With r2SCAN, we obtain for Ga on Al's site next to Li on Al's site in wurtzite AlN in P63mc (charge -2, atom: N with 2 Al at 1.81 Å, 1 Ga at 1.88 Å and 1 Li at 2.01 Å, 1.9 Å from the defect) a ground-state Bader charge of N of -2.13 e and a N Bader charge variation ΔQ with respect to the perfect lattice of 0.28 e. With r2SCAN on r2SCAN+rVV10 geometries, we obtain for an N atom (in C8H20N2OTa; bonded to 2 C and Ta) of the adsorbed product of the step O-Ta(NtBu)(NEt2)2* + H2O → O-Ta(NtBu)(NEt2)(OH)* + HNEt2 (earlier: Ta(NtBu)(NEt2)3 binds at O-H and loses NEt2 as HNEt2) on hydroxylated hexagonal La2O3(0001) surface at a coverage of 10.0 OH nm⁻² (coverage 0.83 per nm²) (remark: one of several forms of this termination; the surface is metastable, as it has a lower form; the product may have lower forms; a little less sure, as it converged slowly) a final-state partial charge on N from Bader analysis, including the charge of the core hole of -1.19 e and a ΔN_Bader of the adsorbate (core-hole state minus ground state, overestimates charge transfer) of 0.18.